DFT results

Task: estimate the r²SCAN result for the Ga_Al-La_Al associate in α-alumina (ground-state configuration in each charge state) (remark: not checked against measurements).
Answer: V_rel (q = -2, E_F = VBM) 32.3 Å^3, charge-state -2 relaxation volume, Fermi level pinned to the conduction band edge 16.4 Å^3, rate of change of the formation energy with equibiaxial tensile strain in (001), charge -2, Fermi level at the top of the valence band -1251 meV/%, lowest slope of formation energy vs. tensile strain among defect orientations, uniaxial stress along [100], charge -2, Fermi level at the valence band maximum -503 meV/% and max. dE_f/dε over orientations (uniaxial stress ∥ [100], tensile ε > 0, q = -2, E_F = E_VBM) -373 meV/%